| compound | symmetry | functional | remark | result |
|---|---|---|---|---|
| BePdF₆ | P2₁/c | DFT (r2SCAN) | - | energy required to liberate one F₂ molecule 1.77 eV per molecule; mass of F₂ liberated in step 1 per unit mass of starting material 8.3 % |
| Ag₃F₈ | P2₁/c | DFT (r2SCAN) | the crystal is unstable | energy required to liberate one F₂ molecule 0.04 eV per molecule |